DFT results

We ran HSE on Pd on Si's site in beta-Si3N4 [P63/m] (charge -1, spin 3/2, about Cs symmetry) (remark: the ground state is unsure) and found that its total nitrogen spin population is 1.32 electrons, its total palladium spin population is 1.55 electrons and its total silicon spin population is 0.13 electrons.